At the DFT (PBE) level, PbSrZr2O6 [Amm2, orthorhombic] (on the lattice of BaSrZr2O6) (remark: doubtful) shows a harmonic average of the effective mass of holes over crystal directions of 1.545 m₀.

According to DFT (PBE), ordered W0.5Mo0.5O3 [P4/mmm, tetragonal] has a unit-cell parameter a of 3.822 Å, a unit-cell edge length c of 7.644 Å, a density ρ of 5.589 g/cc and an average distance from each atom to its closest neighbor of 1.910 Å.

According to PET-OMAD-S (machine-learned potential), P3Sb [Pm, monoclinic] has a softest optical mode frequency at q = 0 (negative if unstable) of 96.59 cm-1.

According to DFT (PBE), theta-Al2O3 [C2/m] (-0.5% uniaxial strain along [010]) has a largest Al–ligand distance in the first coordination shell of 2.016 Å and an avg. transverse strain εT of 0.111 %.

According to DFT (PBEsol), Fe6CuSn4 [R-3m] (at 20 GPa) has a magnetic moment of 1.02 μB per atom.

At the GW (G₀W₀@LDA) level, BaHI [P4/nmm, tetragonal] (+3.38% shear strain between [100] and [001]) shows a calculated minimum direct energy gap of 3.783 eV.

According to DFT (LDA), ordered Mg0.5Hg0.25Zn0.25S [Cm, monoclinic] (remark: doubtful) has an average electron effective mass of 0.15 m₀.

At the DFT (PBE) level, La5Mn4AuAl15 [I4mm, tetragonal] shows a formation enthalpy of -0.33 eV per atom.

At the DFT (PBE) level, Nb2CN [Fd-3m] shows a D(E) averaged from about 0.4 eV below to about 0.4 eV above EF of 0.360 states/eV per atom.

At the DFT (PBE) level, zinc-blende Si0.5Sn0.5 (+2% uniaxial strain along [111]) (remark: without LO-TO splitting) shows a top zone-centre optical mode of 332 cm-1.

At the DFT (PBE) level, Ho2Mn15Ir2 [R-3m, rhombohedral] shows a volume of 13.6 Å^3/atom.

According to DFT (PBE), TiMoN2 [P3m1, trigonal] (+2.4% biaxial strain in the (0001) plane, other dimensions held) has a D(E) averaged from about 0.4 eV below to about 0.4 eV above EF of 0.488 states/eV per atom, an energy difference ΔE with respect to the unstrained lattice of 21.78 meV/atom and a mean in-plane normal stress in the tension-positive convention of 14.04 GPa.

At the PBE+D3(BJ) level, ordered WS1.5Se0.5 [R3m, rhombohedral] shows a harmonic average of the effective mass of holes over crystal directions of 0.672 m₀.

According to DFT (PBE), EuIn2SiGe [I4mm, tetragonal] has a calculated bandgap energy of 0.00 eV.

At the MACE-MPA-0 (machine-learned potential) level, ordered In0.5Ga0.5Se0.25Te0.75 [Fmm2, orthorhombic] shows a formation enthalpy of -0.27 eV per atom.

According to DFT (PBE), Sr2FeO3F [P4/nmm, tetragonal] (+0.5% biaxial strain in the (001) plane) has an ε⊥ (normal to the (001) plane) of -0.369 %.